Calculated properties

When the reaction [C8H20NSi]* + Hf(NMe2)4 → NMe2* + [C8H20NSi]Hf(NMe2)3* (Hf(NMe2)4 = tetrakis(dimethylamido)hafnium) at a full inhibitor layer of butyl(dimethylamino)dimethylsilane (bound by SiMe2(nBu)(NMe2) → SiC8H20N* + ½ H2; 1.9 per nm²), less one molecule per cell, on bare Ru(0001) surface (1.57 nm² supercell, gas pressure 10 Pa) is calculated with transition-state theory on optB88-vdW//r2SCAN+rVV10 (remark: not checked against measurements; from a constrained structure, not a true saddle; the product can fall back, so it assumes a further step that takes 1 s; with estimated vibrations), the log10 of the net turnover frequency in s⁻¹ at 150 °C, neglecting competing reactions is -16.8, the log10 of the net turnover frequency in s⁻¹ at 250 °C, neglecting competing reactions is -13.8 and the log10 of the net turnover frequency in s⁻¹ at 350 °C, neglecting competing reactions is -14.2.
When the reaction O-[C3H9Si]* + Y(MeCp)3 → O-Y(MeCp)2* + [C3H9Si]MeCp (Y(MeCp)3 = tris(methylcyclopentadienyl)yttrium) at a full inhibitor layer of (dimethylamino)trimethylsilane (bound by SiMe3(NMe2) + H* → SiC3H9* + C2H7N; 2.5 per nm²) on amorphous HfO2 with 6.7 OH per nm² (1.19 nm² cell) is calculated with rev-vdW-DF2//r2SCAN+rVV10 (remark: not checked against measurements; from a constrained structure, not a true saddle; one patch of a glass that a learned potential made), the ΔETS (vs. separated reactants) is 3.05 eV and the activation barrier relative to the adsorbed state is 3.81 eV.
When the reaction Ru(chd)(CO)3 → Ru(chd)(CO)2* + CO* (Ru(chd)(CO)3 = tricarbonyl(1,3-cyclohexadiene)ruthenium) at a full inhibitor layer of acetylacetone (enol) (bound by Hacac → C5H7O2* + ½ H2; 2.7 per nm²) on bare Cu(111) surface (surface cell area 1.48 nm²) is calculated with rev-vdW-DF2//r2SCAN+rVV10 (remark: not checked against measurements; the inhibitors move aside, over an unknown barrier), the energy of the adsorbed products relative to the separated reactants is -0.60 eV.
When the reaction [C2H5S]* + Ru(tmm)(CO)3 → [C2H5S]Ru(tmm)(CO)2* + CO (Ru(tmm)(CO)3 = tricarbonyl(trimethylenemethane)ruthenium) at a full inhibitor layer of diethyl disulfide (bound by Et2S2 → 2 C2H5S*; 2.8 per nm²) on pristine (100) surface of TiN (surface cell area 1.78 nm²) is calculated with r2SCAN+rVV10 (remark: not checked against measurements; a higher saddle may lie on the way; from a constrained structure, not a true saddle), the ΔETS (vs. separated reactants) is 2.01 eV.